Simulation summary

- Ba4Sn3Ge9 (Cm), -0.8% uniaxial strain along [001]: hybrid DFT (HSE06) calculated energy gap 0.00 eV
- ordered Ta0.5Nb0.5Mo (Pmmm): DFT (r2SCAN) atomic volume 16.7 Å³ per atom
- Cr6HfP4 (P-6m2): DFT (PBEsol) calculated energy gap 0.00 eV
- RhSr2RaO5 (Immm): DFT (PBEsol) atomic volume 15.1 Å³ per atom
- Na2AgAuSe2 (P-6m2): SCAN calculated energy gap 0.00 eV
- V3ZrC2N2 (P-6m2): DFT (PBEsol) ΔE_f -0.71 eV per atom
- Ga2SeTe2 (R3m): r2SCAN+rVV10 density of states N(E) averaged over approximately E_F ± 0.2 eV 0.346 states/eV per atom
- tetragonal barium metatitanate (P4mm), under uniaxial strain of +2.4% in the [110] direction, other dimensions fixed: DFT (PBEsol) calculated lowest direct band-gap energy E_dir 2.039 eV [measured: unstrained BaTiO3 (P4mm): smallest direct gap = 3.05 eV (298 K, optical absorption)]
- Ga2Co3Ge (Cmmm), antiferromagnetic order between adjacent (001) planes: DFT (r2SCAN) density of states N(E) averaged over approximately E_F ± 0.4 eV 0.380 states/eV per atom, maximum local spin moment 0.852 μB
- Ni8PtFeMn2 (Cm), +0.8% biaxial strain parallel to (100): DFT (r2SCAN) magnetization M 1.37 μ_B/atom
- PbV2O6 (P-31m): DFT (r2SCAN) (remark: doubtful) electron effective mass 2.03 m_e
- LiSb3O4Br2 (Amm2), -2% biaxial strain parallel to (100): DFT (r2SCAN) electron effective mass 0.57 m_e